An H atom (neighbours In at 1.85 Å (which has 4 O), In at 2.04 Å (5 O); nearest O at 2.77 and 2.81 Å) at an O vacancy holding one H (charge -1; as H on metal; the missing O was bonded to 2 In and 1 Ga; nearest metals Ga at 1.9 Å, In at 2.0 Å, In at 2.2 Å, Zn at 3.3 Å and Zn at 3.4 Å) in amorphous InGaZnO4 with a low mass density of 4.75 g cm⁻³ was studied in HSE06 on r²SCAN geometries (remark: such values missed their lab check, which had only other elements; a learned potential made the glass; the structure isn't a minimum in HSE06; metals trap two of the electrons, and in HSE06 such forms are almost never as stable as charge +1), where its ²H NMR quadrupolar coupling parameter C_Q equals 0.054 MHz and its asymmetry parameter η of the electric field gradient tensor equals 0.23. the asymmetric 91° (9 -1 2)/(0 1 -5) GB in C11b-WSi2 was studied in LAK + Landauer transport (remark: the same calculation in r2SCAN missed its lab check on pure metals' clean boundaries; a lower structure may exist; sensitive to the cell, as the crystal has few channels), where its AR equals 13.5 fΩ m², its ⟨R⟩ for electrons impinging from the (9 -1 2) grain equals 62.6 %, its ⟨R⟩ for electrons impinging from the (0 1 -5) grain equals 66.9 % and its area-normalized Landauer conductance equals 0.04803 ×10¹⁵ S/m². w-Zn0.67Mg0.33O with Na at 4.17% of the metal sites and charge-balancing vacancies at 2.08% of the O sites (fully relaxed, single Zn30Mg16Na2O47 SQS) was studied in r2SCAN (remark: not checked against measurements), where its open-circuit LA velocity along c, vL^D equals 6.62 km s⁻¹. Within PBEsol + Landauer transport, the (10-18)[1-210] symmetric tilt GB in hcp Ru (remark: the same calculation in r2SCAN missed its lab check) is found to have an AR of 0.691 fΩ m², a 1 − T̄ (T̄ = mean electron transmission probability) of 54.2 % and an area-normalized Landauer conductance of 0.7836 ×10¹⁵ S/m². rutile TiO2 ((101) film clamped to the lattice of MoO2, space group P1) was studied in r²SCAN+rVV10 (remark: not checked against measurements), where its ΔE_strain relative to the unstrained structure equals 103.6 meV per formula unit, its mean of the two in-plane principal stresses (tension taken as positive) equals 10.8 GPa, its in-plane strain εa imposed through the basal lattice constant (tensile > 0) equals 5.76 % and its in-plane misfit strain from the c lattice constant (tensile positive) equals -5.76 %. Within HSE06//r²SCAN+rVV10, the removal of one surface atom as H2O(g) on HCl/hydroxylated m-HfO2(001), θ(HCl) = 5.7 nm⁻², bridging OH before adsorption 7.6 nm⁻² (1.05 nm² surface cell) (remark: not checked against measurements; a rebuilt layer, which a real surface needn't reach; an upper bound) is found to have a minimum removal energy over the sites sampled, any ligands coming from the surface of 0.89 eV. Within a collision-limit estimate on r²SCAN-D4//PBE0-D3(BJ) with Lindemann falloff, the gas-phase reaction Si(CH3)3(N(CH3)2) → Si(CH3)3(NCH3) + CH3 (remark: not checked against measurements) is found to have a lg(k_upper / s⁻¹) at 300 °C, 100 Pa of N2 of -8.8. Within PBEsol (partly with r²SCAN force constants) + T-matrix and Boltzmann transport, substitutional Nb on the Si site (Nb_Si) in zincblende GeSi (modeled as ordered, net defect charge -1 e, 2S = 2, defects at 1 × 10²⁶ m⁻³, scattering by free carriers omitted) (remark: the same calculation in r2SCAN missed its lab check on dopants that give free carriers; leaves out scattering by the defect's spin or reorientation; from a small supercell, whose images affect the defect strongly; the real, disordered material conducts heat much less well) is found to have a relative lowering of the 300 K lattice thermal conductivity of 66 % and a Δ(1/κ) at room temperature of 18 m K/kW. Within HSE06, an oxygen divacancy (V_O–V_O) in HfSiO4 in I41/amd, No. 141 (charge +1, spin 1/2, about C2v symmetry, nucleus: Si with 4 O at 1.62 to 1.65 Å, 5.43 Å from the atom with the most spin, mean of 2 alike) (remark: the isotropic part lacks core polarization) is found to have an isotropic hyperfine interaction with the ²⁹Si nucleus of -11.5 MHz and a ²⁹Si anisotropic hyperfine parameter b (with A∥ = a + 2b) of -0.49 MHz. gaseous SiPhCl2 (name: dichloro(phenyl)silicon) was studied in ωB97X-D3(BJ), where its silicon–carbon distance (centre to ligand) equals 1.856 angstrom, its silicon–chlorine distance (centre to ligand) equals 2.054 angstrom, its C–Si–Cl angle equals 110 deg and its bond angle ∠(Cl–Si–Cl) equals 109 deg. the elementary step Si3H8* + * → SiH3SiH2SiH2* + H* on CoSi2(111) with Si termination was studied in harmonic transition-state theory on RPBE//rev-vdW-DF2 (remark: a pose with a barely broken bond is lower; the saddle is mainly another motion than the bond's breaking), where its log10 of the reverse rate constant in s⁻¹ at 300 °C, per site at unit coverages equals 2.9. (La,Ge):ZrO2, tetragonal P42/nmc, 12.5% La plus 6.25% Ge cation-site substitution with compensating vacancies on 3.12% of O sites (fully relaxed, single Zr26La4Ge2O62 SQS) was studied in HSE06 on r²SCAN+rVV10 geometries (remark: not checked against measurements; the polar phase is strongly distorted; a more distorted form of the stress-free polar phase is lower; the tetragonal cell is distorted, and is tetragonal only on average), where its shift of the highest occupied level from its position in the polar Pca2_1 phase, using anion alignment equals -0.06 eV and its lowest unoccupied level relative to that of the polar Pca21 phase, aligned at the anions equals 0.33 eV. Butanal adsorbed on methylated amorphous SiO2 (a model of SiOCH), with 2.8 Si-CH3 and 1.4 OH per nm² (1.45 nm² cell) was studied in rev-vdW-DF2//r²SCAN+rVV10 (remark: not checked against measurements; one patch of a glass that a learned potential made; the slab may have a lower form), where its adsorption energy of the intact molecule, negative when bound equals -0.80 eV. Within G0W0@r²SCAN + r²SCAN+rVV10 relaxation energies, interstitial Al in 2H-WS2 in P63/mmc (remark: a lower state may be missing; a charge may not be stable; not converged with the cell's size; not checked against measurements) is found to have a trap level Et − Ev (+2/+3) of -0.15 eV. Within r²SCAN+rVV10, Cl adsorbed on free-standing monolayer 1T-SnS2 (remark: not checked against measurements) is found to have an E^f[D^0] with Cl2(g) as the reservoir of 0.55 eV. Within r²SCAN with HSE06 band edges, interstitial Fe in MgO in Fm-3m (remark: a lower state may be missing; less sure for a partly filled d or f shell; the host's gap may be too narrow) is found to have a trap level Et − Ev (+1/+2) of 3.47 eV, a trap depth Ec − Et (+1/+2) of 3.07 eV, a trap level Et − Ev (0/+1) of 5.24 eV and a trap depth Ec − Et (0/+1) of 1.29 eV. An O atom (bonded to 2 Ga and 1 Zn; 2.86 Å from the defect) at an O vacancy holding two H (charge +2; as one H on metal and a hydroxyl; the missing O was bonded to 1 Ga and 3 Zn; nearest metals Ga at 1.7 Å, Zn at 2.0 Å, Zn at 2.1 Å, Zn at 2.4 Å and Ga at 3.3 Å) in a-In–Ga–Zn–O with cation ratio In:Ga:Zn = 1:3:6 was studied in r2SCAN (remark: such values missed their lab check; a learned potential made the glass; includes a lasting rearrangement of the glass), where its nuclear quadrupole coupling constant C_Q of ¹⁷O equals 5.00 MHz and its asymmetry parameter η of the electric field gradient tensor equals 0.45. Within rev-vdW-DF2, the reaction SiH2N(C(CH3)(NCH(CH3)2))(CH(CH3)2)* → iPr-amd* + SiH2* on Co(0001) (iPr-amd: N,N'-diisopropylacetamidinate) (remark: not checked against measurements) is found to have a ΔrE for separately adsorbed species of -0.07 eV. B on Cu's site in CuAl2 in I4/mcm was studied in RPBE (remark: not checked against measurements), where its defect formation energy relative to the lowest-energy B site at the Cu-rich limit where a native defect becomes spontaneous equals 0.72 eV, its defect formation energy relative to the lowest-energy B site at the Al-rich limit where a native defect becomes spontaneous equals 0.00 eV and its formation energy relative to the most stable B site, at the midpoint of the chemical potential range equals 0.35 eV. An ordered monolayer of the thiol C12H26S (R-SH → RS* + ½ H2, R = dodecyl) on clean molybdenum (110) surface (4.77 × 10¹⁴ molecules/cm², 1 per cell) was studied in rev-vdW-DF2, where its number of gauche defects in the chains equals 0 per cell, its average number of bonds to the surface equals 3 per molecule and its average distance from the adsorbate's S to the surface Mo atoms it is bonded to equals 2.47 angstrom. e + SiFBr → Br + SiF+ + 2e (dissociative ionization, gas phase) was studied in CCSD(T)//ωB97X-D3(BJ) (remark: not checked against measurements), where its thermochemical onset at 0 K equals 11.23 eV. Within rev-vdW-DF2//r²SCAN+rVV10, the reaction Ru(C5H5)* + H2 → RuH* + CpH on amorphous Si3N4 with 4.3 NH2 and 4.3 NH per nm², carrying the product of N-H* + RuCp2 → N-Ru(C5H5)* + CpH (1.16 nm² supercell) (remark: not checked against measurements; its edge-sharing tetrahedra may be unusually reactive; one patch of a glass that a learned potential made; the reference surface relaxed to a lower form; the slab has a lower form; the surface rearranged as it relaxed) is found to have a reaction energy between isolated reactants and isolated products of 2.90 eV. Within r²SCAN+rVV10 on rescaled r²SCAN geometries, F bound to the Ti vacancy in TiAlN2 in I41/amd, No. 141 (remark: not checked against measurements; the lone vacancy reconstructs, with one Al atom moved from its own site to a site of Ti) is found to have a log10 of the vacancy concentration per host atom required to trap 50% of the F at 100 °C of -21.4, a log10 of the vacancy concentration per host atom required to trap 50% of the F at 400 °C of -11.9 and a log10 of the vacancy concentration per host atom required to trap 50% of the F at 800 °C of -7.5. Sn on Cu's site in Cu2O in Pn-3m was studied in G0W0@r²SCAN + r²SCAN relaxation energies (remark: spin-orbit coupling matters here, and is left out; the carriers probably lie mostly on the host's atoms; not converged with the cell's size; not checked against measurements), where its trap level Et − Ev (0/+1) equals 1.09 eV.